Calculated properties

Calculations on TaTi (space group Cmmm) (+3% uniaxial strain along [100], other dimensions held) with MACE-MPA-0 (machine-learned potential) yield an energy difference ΔE with respect to the unstrained lattice of 3.934 meV per atom and a σ_uniaxial (tensile > 0) of 2.525 GPa.
With MACE-MPA-0 (machine-learned potential), we obtain for WMo2CrN4 (space group P3m1) (-1% biaxial strain in the (0001) plane) an energy difference ΔE with respect to the unstrained lattice of 4.617 meV per atom and a mean in-plane stress (negative in compression) of -7.854 GPa.
Calculations on Cd3HgSe2Te2 (space group Pmm2) (-3% biaxial strain in the (001) plane) with GGA-PBE yield an energy difference ΔE with respect to the unstrained lattice of 7.565 meV per atom and a mean in-plane stress (negative in compression) of -1.237 GPa.
Calculations on ZrS₃ (space group P2₁/m) (-1% biaxial strain in the (001) plane) with DFT-LDA yield an energy difference ΔE with respect to the unstrained lattice of 2.013 meV per atom and a mean in-plane stress (negative in compression) of -1.691 GPa.